* HfTi$_2$CrN$_4$ (space group Cmmm, #65), +1% uniaxial strain along [010]: PET-OMat-S (machine-learned potential) energy relative to the unstrained cell 1.286 meV/atom, uniaxial stress, positive in tension 4.128 GPa
* HgAg$_2$SiS$_4$ (space group Pmn2$_1$, #31), -4.5% biaxial strain in the (001) plane: MACE-MPA-0 (machine-learned potential) energy relative to the unstrained cell 22.12 meV/atom, mean in-plane stress, positive in tension -3.224 GPa
* antiperovskite SnBa$_3$O (space group Pm$\bar{3}$m, #221), +3.6% biaxial strain in the (110) plane, other dimensions held: MACE-MPA-0 (machine-learned potential) energy relative to the unstrained cell 22.77 meV/atom, mean in-plane stress, positive in tension 2.765 GPa
* Ni$_5$Co (space group P2/m, #10), +1.5% biaxial strain in the (100) plane: MEAM (force field) energy relative to the unstrained cell 5.360 meV/atom, mean in-plane stress, positive in tension 5.111 GPa
* Fe2Pt3Ni2 (space group Cm), -2% biaxial strain in the (010) plane: PET-OMat-S (machine-learned potential) energy relative to the unstrained cell 13.07 meV/atom, mean in-plane stress, positive in tension -5.854 GPa
* cubic cobaltous oxide (space group Fm$\bar{3}$m, #225), +1.6% biaxial strain in the (110) plane: PET-OMat-S (machine-learned potential) (remark: not the ground state) energy relative to the unstrained cell 4.122 meV/atom, mean in-plane stress, positive in tension 4.073 GPa
* Ga8P7Sb (space group I-42m), +1.6% biaxial strain in the (001) plane: GFN1-xTB (tight binding) energy relative to the unstrained cell 3.550 meV/atom, mean in-plane stress, positive in tension 1.510 GPa
* SnGe$_3$Se$_3$Te (space group Pm, #6), +2.25% shear strain between [010] and [100]: LDA energy relative to the unstrained cell 1.596 meV/atom, shear stress 0.948 GPa
* BeAs$_2$ (space group C2/c, #15), +1.6% biaxial strain in the (001) plane: PBEsol energy relative to the unstrained cell 3.932 meV/atom, mean in-plane stress, positive in tension 2.072 GPa
* RuLa$_3$Mg (space group Pm$\bar{3}$m, #221), -0.5% biaxial strain in the (001) plane: PET-MAD-S 1.6 (machine-learned potential) energy relative to the unstrained cell 0.200 meV/atom, mean in-plane stress, positive in tension -0.194 GPa
* Pb$_2$Fe$_2$Ca$_2$C (space group C2/m, #12), -3% biaxial strain in the (001) plane: PET-OMAD-S (machine-learned potential) energy relative to the unstrained cell 6.680 meV/atom, mean in-plane stress, positive in tension -1.296 GPa
* C$_6$H$_{11}$NO$_2$ (space group P$\bar{1}$, #2), +1.5% uniaxial strain along [010]: PET-MAD-S 1.6+D3(BJ) (machine-learned potential) energy relative to the unstrained cell -0.185 meV/atom